Calculated properties

trigonal Sn2GeSeTe2 (P3m1) was studied in PET-OMat-S (machine-learned potential), where its lowest zone-center optical phonon frequency (negative if imaginary) equals 43.40 cm^-1. rhombohedral intermetallic Ti3Nb3Bi2 (R32) was studied in SevenNet-0 (machine-learned potential), where its lowest zone-center optical phonon frequency (negative if imaginary) equals 65.77 cm^-1. Within DFT (PBE), LaSbOSe2 (P4/nmm) is found to have a lowest zone-center optical phonon frequency (negative if imaginary) of -106.9 cm^-1. Within DFT (PBE), TiNbGe4 (F222) is found to have a lowest zone-center optical phonon frequency (negative if imaginary) of 89.01 cm^-1. tetragonal platinum germanide PtGe4 (P4/nbm) was studied in DFT (PBEsol), where its lowest zone-center optical phonon frequency (negative if imaginary) equals 70.50 cm^-1. Within r2SCAN+rVV10, monoclinic GaIn3Se3S (Pm) is found to have a lowest zone-center optical phonon frequency (negative if imaginary) of 45.96 cm^-1. An ultrathin sheet of hexagonal graphite (C) (3 layers) was studied in r2SCAN+rVV10, where its lowest zone-center optical phonon frequency (negative if imaginary) equals 23.12 cm^-1. SnGe2N4 (P21/m) was studied in DFT (PBEsol), where its lowest zone-center optical phonon frequency (negative if imaginary) equals 76.31 cm^-1. trigonal In3P2Sb (P3m1) was studied in PET-OMAD-S (machine-learned potential), where its lowest zone-center optical phonon frequency (negative if imaginary) equals 38.46 cm^-1. rhombohedral CrAgSeTe (R3m) was studied in PET-OMat-S (machine-learned potential), where its lowest zone-center optical phonon frequency (negative if imaginary) equals 37.73 cm^-1. hexagonal yttrium scandium silicide Y2Sc2Si3 (P-6m2) was studied in DFT (PBEsol), where its lowest zone-center optical phonon frequency (negative if imaginary) equals 55.06 cm^-1. rhombohedral intermetallic IrCo6 (R-3) was studied in DFT (PBEsol), where its lowest zone-center optical phonon frequency (negative if imaginary) equals 135.5 cm^-1. Within MACE-MPA-0 (machine-learned potential), FePtPd2Ni2 (C2) is found to have a lowest zone-center optical phonon frequency (negative if imaginary) of 87.56 cm^-1. Within MACE-MPA-0 (machine-learned potential), monoclinic Cs2O6BrCl (Cm) is found to have a lowest zone-center optical phonon frequency (negative if imaginary) of 32.17 cm^-1. MgZnF4 (P-421m) was studied in SevenNet-l3i5 (machine-learned potential), where its lowest zone-center optical phonon frequency (negative if imaginary) equals 76.38 cm^-1. trigonal barium calcium fluoride BaCa2F6 (P-3m1) was studied in SevenNet-l3i5 (machine-learned potential), where its lowest zone-center optical phonon frequency (negative if imaginary) equals 77.81 cm^-1. Within PET-OMat-S (machine-learned potential), Ni3Sn2Sb2 (C2/m) is found to have a lowest zone-center optical phonon frequency (negative if imaginary) of 84.33 cm^-1. orthorhombic Ta3Ge4Si2 (C222) was studied in PET-OMAD-S (machine-learned potential), where its lowest zone-center optical phonon frequency (negative if imaginary) equals 102.2 cm^-1. Te5Se (P2) was studied in DFT (PBE), where its lowest zone-center optical phonon frequency (negative if imaginary) equals 45.10 cm^-1. monoclinic tantalum niobium vanadium carbide TaNb3V2C6 (C2/m) was studied in DFT (PBEsol), where its lowest zone-center optical phonon frequency (negative if imaginary) equals 85.31 cm^-1. Within PET-OMat-S+D3(BJ) (machine-learned potential), Sn4Se3S5 (Cm) is found to have a lowest zone-center optical phonon frequency (negative if imaginary) of 67.95 cm^-1. Within DFT (PBE), rhombohedral Al2PAs (R3m) is found to have a lowest zone-center optical phonon frequency (negative if imaginary) of 90.15 cm^-1, an orientationally averaged electronic relative permittivity εr,∞ of 8.796, an orientationally averaged refractive index in the long-wavelength limit of 2.966 and a Δn (ne − no) of 0.000. orthorhombic vanadium tantalum niobium carbide VTaNbC3 (Imm2) was studied in PET-MAD-S 1.6 (machine-learned potential), where its lowest zone-center optical phonon frequency (negative if imaginary) equals 96.69 cm^-1. monoclinic TiZrGe2Si2 (C2) was studied in PET-MAD-S 1.6 (machine-learned potential), where its lowest zone-center optical phonon frequency (negative if imaginary) equals 101.2 cm^-1.